DFT results

orthorhombic F4MgSr [Cmc21, #36] by HSE06 → theoretical energy band gap 9.0 eV